Computed values

We ran rev-vdW-DF2 on 1T-chromium disulfide (under biaxial strain of +1.6% in the (0001) plane) and found that its volume is 17.1 Å³ per atom.
When rock-salt hafnium carbide is calculated with PBEsol (remark: without LO-TO splitting), the top optical phonon is 452 cm⁻¹.
We ran SevenNet-0 (machine-learned potential) on Mg3ZnO4 in Pm-3m (at 15 GPa) and found that its volume is 9.0 Å³ per atom.
We ran PBEsol on CrVCN in Cm (remark: not the ground state) and found that its net moment is 0.00 μB per atom.
When Pb3SnTeSe3 in Cm is calculated with r2SCAN, the computed band gap is 0.00 eV.
When Ru2Ge3 in P-4c2 (-0.75% biaxial strain in the (001) plane) is calculated with mBJ, the computed smallest direct gap is 0.386 eV. In experiments on unstrained Ru2Ge3 (tetragonal (high-temperature), P-4c2), the band gap is 0.34 eV (high-temperature phase, from resistivity, resistivity vs temperature).
When Pt2TiZn in Fm-3m is calculated with PBE, the density is 13.64 g/cm³, the mean distance to the nearest neighbour is 2.710 Å, the lattice constant a is 6.259 Å and the mean distance from the Zn site to its 8 nearest neighbours is 2.710 Å.
When beta-silicon nitride (relaxed from P63) is calculated with PET-MAD-S 1.6 (machine-learned potential), the energy relative to the P31c structure is -1.60 meV/atom.